First-principles data

* clean (0001) surface of β-Si₃N₄, N atom (bonded to 2 C and Zr, and to Si of the surface; one of 3 alike) of intact adsorbed Zr(NEtMe)4, coverage 0.67 per nm²: HSE06 ΔSCF on r2SCAN+rVV10 geometries (remark: not checked against measurements; the surface is metastable, as it has a lower form; partly dissociated, with a bond stretched by over 18%) core-level N 1s binding-energy shift (relative to N bonded to 2 C and Zr in gaseous Zr(NEtMe)4) 1.90 eV
* Ni(CO) adsorbed on a silicon-terminated NiSi₂(111) slab precovered with 15.6 nickel atoms per nm², 1.15 nm² cell: r2SCAN+rVV10//rev-vdW-DF2 (remark: the same calculation in rev-vdW-DF2 missed its lab check on clean surfaces) formation energy (against Ni(s), CH4(g), H2O(g) and H2(g)) 1.70 eV, change in adsorption energy from the clean surface (positive if weaker) 0.57 eV
* diamond cubic silicon (space group No. 227), Te(Si)–Se(Si) pair, in its lowest form at each charge: r²SCAN transition level above valence band (+1/0) 0.71 eV, pressure coefficient of the transition level's height above the valence band (+1/0) -12 meV/GPa, pressure coefficient of the transition level's depth below the conduction band (+1/0) -6 meV/GPa
* wurtzite aluminum nitride (space group No. 186), Zn(Al)–Ca(Al) pair, charge 0, spin 1, about C1 symmetry, nucleus: N with 2 Al at 1.86 Å, 1 Zn at 2.04 Å and 1 Ca at 2.20 Å, 3.8 Å from the atom with the most spin: PBEsol on HSE06 geometries isotropic ¹⁴N hyperfine coupling a 7.69 MHz, axial ¹⁴N hyperfine coupling b (A∥ = a + 2b) 11.4 MHz, quadrupole coupling eQVzz/h of ¹⁴N 3.58 MHz, net spin on the atom (in its Voronoi cell) 0.558 electrons
* α-cristobalite SiO₂ (101) with silanol number αOH = 4.9 nm⁻² (single silanols), surface O atom (bonded to Si, and to V of the adsorbate; 0.3 Å below the adsorbate-free surface's top heavy atom) beside the adsorbed product of the step O-VO(OiPr)2* + H → O-VO(OiPr)* + iPrOH (earlier: VO(OiPr)3 binds at O-H and loses OiPr as iPrOH), coverage 0.61 per nm²: r2SCAN ΔSCF on r2SCAN+rVV10 geometries (remark: its lab check passed, but had no case like this; the product may have lower forms) core-level O 1s binding energy (from the vacuum level of the adsorbate-free surface, calibrated to one measured line) 536.45 eV, core-level O 1s binding-energy shift (relative to the substrate's own line) -1.52 eV, initial-state part of the O 1s shift (relative to the substrate's own line) -0.82 eV, final-state (screening) part of the O 1s shift (relative to the substrate's own line) -0.70 eV
* alpha-germanium, Oᵢ–P(Ge) pair, at the measured lattice, charge +1, Cs symmetry, local vibrational mode: the 2nd highest of 4: GGA-PBEsol harmonic wavenumber (64-site cell, one k-point) 428 cm-1
* α-gallium nitride, Va(N)–Al(Ga) pair, net spin 1 μB at charge +2 and 0 μB at charge +1: DD-r2SCAN (remark: one charge is never the lowest (negative U); the pair isn't bound at some charges; such values missed their lab check) relaxation energy (charge +2, from the geometry of charge +1) 0.87 eV, Huang Rhys factor (charge +2, from the geometry of charge +1) 33, effective phonon energy (charge +2, along the +2/+1 configuration coordinate) 23 meV, relaxation energy (charge +1, from the geometry of charge +2) 0.98 eV, Huang Rhys factor (charge +1, from the geometry of charge +2) 33, effective phonon energy (charge +1, along the +2/+1 configuration coordinate) 26 meV
* rhombohedral indium gallium zinc oxide (space group No. 160), point defect Pt(Ga), ordered model, charge -1, Pt relaxed off the site, no free-carrier scattering, averaged over directions: r2SCAN + T-matrix and Boltzmann transport (remark: this method missed its lab check on dopants that give free carriers; the defect's scattering is probably a little low; the real, disordered material conducts heat much less well) threshold defect concentration (lowering the lattice thermal conductivity at 300 K by 10%) 1.8e+19 cm⁻³, threshold defect concentration (lowering the lattice thermal conductivity at 300 K by 50%) 3.6e+20 cm⁻³
* hydrogenated amorphous silicon carbonitride (SiCN:H) with 21% H (modelled as Si46N32C26H28), reaction Si-N + H2 → Si-H + H-N of one molecule with one Si-N bond, at one 1.94 Å bond picked for a low transition state, with the attacked Si bonded to 2 N and 2 C, and the leaving N to 3 Si at angles of 103° and 144° to the bond: r2SCAN on r2SCAN+rVV10 geometries (remark: not checked against measurements; the glass is a bond-switching model; this glass's gap and easiest reactions may be those of defects) energy of the molecule beside the bond before it reacts (relative to the free gas and the empty glass) 0.50 eV
* heavily vanadium-doped 3C-SiC (F-43m, doping concentration 3.0×10²¹ cm⁻³, 6.25% Si-site substitution), periodic array of neutral dopants, at the undoped r2SCAN lattice, site symmetry -42m, no spin-orbit coupling: HSE06 on r2SCAN geometries (remark: not checked against measurements; another form is close in energy, and other methods may prefer it) mean energy of the lowest majority-spin V d level in the conduction band (above the valence band edge) 3.38 eV, bottom of the lowest majority-spin V d level in the conduction band (above the valence band edge) 2.91 eV, top of the lowest majority-spin V d level in the conduction band (above the valence band edge) 3.98 eV, filling of the lowest majority-spin V d level in the conduction band 0.0 %, share on V of the lowest majority-spin V d level in the conduction band 62 %
* O vacancy near the a-Al₂O₃/ZnO(112̄0) interface, 0.8 Å into the amorphous Al2O3 from interface 2, at a site bonded to 2 Al + 1 Zn: HISS (remark: one site in one model; shallow levels aren't counted; includes a wider rearrangement of the stack; a lower structure may be missing) stable charge across the gap of ZnO 2 e
* Hf-on-Mo substitution near the interface between an amorphous HfO₂ overlayer and a MoS₂ monolayer, 3.0 Å into the monolayer MoS2 from interface 2, at a site bonded to 6 S: HSE06+D3(BJ) (remark: one site in one model; a broken-symmetry spin state) transition level above valence band of amorphous HfO2 (0/-1) 1.59 eV, transition level below conduction band of amorphous HfO2 (0/-1) 3.96 eV
* amorphous Ga-Zn oxide (Ga:Zn = 1:5), O atom (bonded to 1 Ga and 3 Zn; 2.77 Å from the defect) at an O vacancy (charge 0; the missing O was bonded to 5 Zn; nearest metals Zn at 1.9 Å, Zn at 2.0 Å, Zn at 2.1 Å, Zn at 2.4 Å and Zn at 2.6 Å): r²SCAN (remark: not checked against measurements; a learned potential made the glass; with the core hole its sign may differ) initial-state O 1s binding-energy shift (relative to its element's mean in the defect-free film) 0.52 eV, initial-state O 1s binding-energy shift (relative to the same atom without the defect) 0.11 eV
* cubic cobalt monosilicide (space group No. 198), isolated 0.76 nm thick (111) slab, 12 atomic layers, unlike faces with the top one Co-terminated and cut 0.71 Å above the next Si layer, with 3 F atoms/nm² adsorbed in an ordered layer on the top face: r²SCAN (remark: this method missed its lab check on elements' work functions; magnetic here, unlike the bulk, perhaps spuriously) work function (mean of the top and bottom faces) 5.12 eV
* Mo(110) with no preadsorbed species, band of the bend of CH bonded to two C and two Mo (mixed with the C-C stretch of CH bonded to two C and two Mo; the 5th highest in wavenumber of 7 such; 2 modes per cell) at the reacting site after the step RuCp2 → Ru(C5H5)* + C5H5*, 1.1 nm² cell: GGA-PBEsol (remark: not checked against measurements; the product may have lower forms) infrared intensity (per cell, field normal to the surface) 0.4 km/mol
* bilayer of GaSe-type GaInS2 (S-In-Ga-S from the bottom) on GaSe in AbbA BccB stacking, sites lettered from the bottom, anions in capitals, strained to a common lattice: HSE06 on r2SCAN+rVV10 geometries (remark: not checked against measurements) valence band maximum relative to the vacuum above (at 0.17 of the way from Γ to K) -5.860 eV, share of the valence band maximum on layer 1 from the bottom 85 %, share of the valence band maximum on layer 2 from the bottom 15 %, conduction band minimum relative to the vacuum above (at Γ) -3.892 eV, share of the conduction band minimum on layer 1 from the bottom 5 %, share of the conduction band minimum on layer 2 from the bottom 95 %
* aqueous [Ce(C3H3O4)(H2O)7]³⁺, tricapped trigonal prismatic, singlet, ligand bound by 2 carboxyl O, protonated at carboxyl O; ligand, in any protonation state: malonate: ωB97M-V/SMD//B3LYP-D4 with no outer waters HOMO energy -10.926 eV, LUMO energy (may be a diffuse state) -3.073 eV, continuum solvation energy -1864.7 kJ/mol, dipole moment (about the center of mass) 23.11 D
* wurtzite GaN with Ca on 8.33% of the cation sites and Si on 8.33% of the cation sites, (0001) film at 0% biaxial strain, one quasi-random Ga40Ca4Si4N48 cell, lowest unconstrained path found for polarization reversal in 48 formula units: r2SCAN+rVV10 volume per cation site (at the transition state) 23.40 Å³, c/a ratio (at the transition state) 1.647, theoretical band gap (at the transition state) 2.00 eV
* aqueous cleavage of the Ti-N bond of Ti(OOH)(OH)2-NHTi(OH)3 (a cluster model of titanium nitride in peroxide) by HF with H3O⁺, 3 further explicit waters, etchant at 1 mol/L, its parts already together, a path on which the metal first binds the new group: ωB97M-V/SMD//B3LYP-D4 (remark: this method missed its lab check; the change with temperature is unreliable; the metal has fewer neighbors than in many solids, so may react far more easily than its film; the metal may hold too few waters; ωB97M-V's barriers on metals are below measured ones; forms with a further bridge, which can be much lower, were left out) Gibbs energy barrier at 80 °C (largest rise from the reactants or any minimum reached first) 31.7 kJ/mol, log10 of the Eyring rate per bond in s⁻¹ (80 °C, 1 mol/L of preassociated etchant) 8.2
* reaction intermediate for Al–O bond cleavage by F⁻ in AlCl₂(H₂O)-OAl(OH)₂(H₂O) (Al₂O₃ cluster model) in aqueous solution, 3 further explicit waters, etchant at 1 mol/L, a path on which the metal first binds the new group; at this point: with the bond whole and a new group other than water on the metal: ωB97M-V/SMD//B3LYP-D4 Al-O Wiberg bond order (bond to the leaving group) 0.35, intrinsic atomic orbital charge on the central Al 1.24 e, intrinsic atomic orbital charge on the leaving O -0.89 e, Al-F Wiberg bond order (new bond) 0.44
* Be-doped SiGe (F-43m, 3.7×10²⁰ cm⁻³, 1.56% of Si sites substituted), ordered alloy, periodic array of neutral dopants, at the undoped r2SCAN lattice, no spin-orbit coupling: r²SCAN (remark: the same calculation in HSE06 missed its lab check) theoretical change in the band gap on doping (between the host-like band edges) -0.067 eV
* A-lanthana, point defect Y(La), charge +1, spin 1/2, about C1 symmetry, nucleus: La with 7 O at 2.32 to 2.78 Å, 2.78 Å from the atom with the most spin: HSE (remark: the isotropic part lacks core polarization) principal ¹³⁹La hyperfine value (smallest in size) -11.1 MHz, principal ¹³⁹La hyperfine value (middle in size) -17.6 MHz, principal ¹³⁹La hyperfine value (largest in size) -18.4 MHz
* interstitial H near the interface of Al2O3 on In-terminated InAs(001), 2.1 Å into the InAs from interface 2, the lower cation-terminated (001) face of InAs against Al2O3, bonded to 1 As at charge +1, bonded to 1 In at charge -1: TASK (remark: one site in one model; one charge is only metastable; includes a wider rearrangement of the stack; not converged with the cell's size; a charge may be bound only by the small cell; the same calculation in HSE06 missed its lab check) transition level above valence band of InAs (+1/0) 0.98 eV
* gaseous AlCl2(hmds), name: (bis(trimethylsilyl)amido)dichloroaluminium: ωB97X-D3(BJ) Al-Cl distance (center to ligand) 2.089 Å, Al-N distance 1.762 Å, Cl-Al-Cl angle 116 degrees, Cl-Al-N angle 122 degrees